Simulation summary

c-BN, vacancy–magnesium defect pair (Va_{B}–Mg_{B}), charge -1, spin 1/2, about C1 symmetry, nucleus: B with 4 N at 1.50 to 1.58 Å, 1.53 Å from the atom with the most spin by HSE06 hybrid DFT (remark: the ground state is unsure) -> quadrupole coupling eQVzz/h of ¹¹B -0.65 MHz, field-gradient asymmetry η 0.21, net spin on the atom (in its Voronoi cell) -0.007 electrons, net s spin on the atom (in its PAW sphere) -0.004 electrons, net p spin on the atom (in its PAW sphere) -0.012 electrons
MgO, fluorine–boron defect pair (F_{O}–B_{Mg}), charge -1, spin 1/2, about Cs symmetry, nucleus: B with 1 O at 1.41 Å and 3 Mg at 2.25 to 2.50 Å, part of the defect and with the most spin by r²SCAN on HSE06 geometries -> quadrupole coupling eQVzz/h of ¹¹B 4.09 MHz, net spin on the atom (in its Voronoi cell) 0.645 electrons